Calculated properties

Task: estimate the PBEsol result for As_P⁰ in Ga4PAs3 (Pmm2) (32-atom simulation cell).
Answer: average outward movement of the atoms coordinating the defect site 0.068 Å and displacement d_max of the most displaced host atom 0.069 Å

Q: What does PBE give for Hg_Mg⁰ (site 1 of 2) in Mg3HgO4 (Cmmm) (32-atom simulation cell)?
A: The average outward movement of the atoms coordinating the defect site is 0.185 Å and the displacement d_max of the most displaced host atom is 0.199 Å.